the reaction SiH2I2* → SiHI2* + H* on Si-terminated CoSi2(111) precovered with 9.0 Cl per nm² (1.12 nm² cell) was studied in harmonic transition-state theory on rev-vdW-DF2 (remark: this method missed its lab check on clean surfaces' barriers; the surface itself rearranges; the layer rearranges into a higher form than its reference, and a lower one may exist; may include a further rebuilding of the surface), where its log10 of the forward rate constant in s⁻¹ (200 °C) equals -8.7, its log10 of the forward rate constant in s⁻¹ (300 °C) equals -4.9, its log10 of the forward rate constant in s⁻¹ (400 °C) equals -2.2, its log10 of the backward rate constant in s⁻¹ (300 °C, per site at unit coverages) equals 5.7 and its log10 of the reaction probability per collision from the gas (300 °C, if the layer doesn't block it) equals -18.8.